When a trigonal VCr3Al2C2(10-10) slab in P3m1 (top layer Al (out of VCrAl), then 2 Cr (out of Cr2Al) and 2 C) is calculated with DFT (r2SCAN), the work function is 4.57 eV.
We ran DFT (r2SCAN) on an AlB2-type GdB2(10-10) slab (top layer Gd, then B) and found that its work function is 2.93 eV.
When a chemically disordered alloy of Cu3As0.5Fe0.5S4 in I-42m is calculated with DFT (r2SCAN), the mean sizes of spin moments in atomic spheres (Cu) is 0.09 μB and the mean sizes of spin moments in atomic spheres (Fe) is 3.28 μB.
We ran RPA+ on HSE06's orbitals on interstitial fluorine diffusion in rock-salt MgO (charge state -1) (remark: this method missed its lab check) and found that its migration barrier (in all three dimensions) is 0.84 eV.
We ran DD-RSH-CAM on a sulfur substitutional on oxygen in theta-Al2O3 in C2/m (site 4i at 0.16 0 0.61) (remark: further charges may be stable) and found that its transition level above valence band (+4/+2) is 2.21 eV, its transition level below conduction band (+4/+2) is 6.49 eV, its transition level above valence band (+2/0) is 2.75 eV and its transition level below conduction band (+2/0) is 5.95 eV.
We ran DD-RSH-CAM on interstitial hydrogen in cubic La3Cu3Bi4 in I-43d and found that its transition level above valence band (+1/0) is 0.30 eV and its transition level below conduction band (+1/0) is 0.00 eV.
When Ge vacancy in Cd2GeP4 in Pnma (in the growth that favours it most) is calculated with r2SCAN with HSE06 band edges (remark: further charges may be stable), the formation energy with Fermi level in mid gap is 1.59 eV.
When a nitrogen interstitial in monoclinic ordered Ga0.75Al0.25N in Pm (in the growth that favours it most) is calculated with r2SCAN with HSE06 band edges (remark: further charges may be stable), the formation energy with Fermi level at valence band top (charge +3) is 3.28 eV, the formation energy with Fermi level at valence band top (charge +2) is 3.38 eV, the formation energy with Fermi level at valence band top (charge +1) is 3.59 eV, the formation energy with Fermi level at valence band top (charge 0) is 5.64 eV and the formation energy with Fermi level at valence band top (charge -1) is 8.03 eV.
When a monoclinic Ba2Hf3O8(110) slab in C2/m (top layer O, then O and Ba) is calculated with DFT (r2SCAN), the outer atoms move out from slab middle (O) is -0.39 Å.
We ran r2SCAN+rVV10 with HSE06 band edges on a nitrogen substitutional on selenium in triclinic In3AsSe6 in P-1 (site 2i at 0.29 0.34 0.86, in the growth that favours it most) (remark: further charges may be stable) and found that its formation energy with Fermi level at valence band top (charge +1) is 3.47 eV, its formation energy with Fermi level at valence band top (charge 0) is 3.25 eV and its formation energy with Fermi level at valence band top (charge -1) is 3.53 eV.
When a chemically disordered alloy of Ni3Si0.5Fe0.5 in Pm-3m is calculated with DFT (r2SCAN), the mixing energy is 22.4 meV/atom, the interaction parameter is 0.359 eV per shared site, the net spin moment is 0.76 μB/atom, the density is 8.51 g/cm³ and the volume above Vegard's law is 0.2 %.
We ran DFT (r2SCAN) on a trigonal SrZn2F6(11-20) slab in P-31m (top layer 2 F, then F) and found that its surface energy is 0.63 J/m2.